1. HfO2:(Gd,Ta) in the polar Pca2₁ phase, on 12.5% and 12.5% of cation sites respectively, fully relaxed, single Hf24Gd4Ta4O64 SQS: r²SCAN+rVV10 average AIM (Bader) charge of Gd 2.20 e, average AIM (Bader) charge of Hf 2.73 e, average AIM (Bader) charge of Ta 3.03 e, average AIM (Bader) charge of O -1.35 e
2. polar orthorhombic (Pca21) Hf0.5Zr0.5O2 with Gd on 3.12% of the cation sites and F on 1.56% of the anion sites, stress-free, one quasi-random Zr16Hf15GdO63F cell: r²SCAN+rVV10 average AIM (Bader) charge of Gd 2.22 e, average AIM (Bader) charge of Hf 2.73 e, average AIM (Bader) charge of Zr 2.69 e, average AIM (Bader) charge of O -1.36 e, average AIM (Bader) charge of F -0.82 e
3. Hf0.5Zr0.5O2 + 18.8 at.% Gd (cation basis), orthorhombic Pbca, antipolar, with 4.69% of O sites empty to balance the dopant charge, fully relaxed, single Hf13Zr13Gd6O61 SQS: r²SCAN+rVV10 (remark: the antipolar phase is strongly distorted; a more distorted form of the stress-free antipolar phase is lower) average AIM (Bader) charge of Gd 2.21 e, average AIM (Bader) charge of Hf 2.72 e, average AIM (Bader) charge of Zr 2.68 e, average AIM (Bader) charge of O -1.37 e
4. Pca2₁ ZrO2 with 6.25% Gd on cation sites, compensated by vacancies on 1.56% of O sites, (111) film, in-plane biaxial strain -1%, a single quasi-random Zr30Gd2O63 configuration: r²SCAN+rVV10 average AIM (Bader) charge of Gd 2.21 e, average AIM (Bader) charge of Zr 2.68 e, average AIM (Bader) charge of O -1.35 e
5. Pca2₁ HfO2 with 6.25% Gd on cation sites, compensated by vacancies on 1.56% of O sites, (111) film, in-plane biaxial strain +2%, a single quasi-random Hf30Gd2O63 configuration: r²SCAN+rVV10 average AIM (Bader) charge of Gd 2.20 e, average AIM (Bader) charge of Hf 2.73 e, average AIM (Bader) charge of O -1.37 e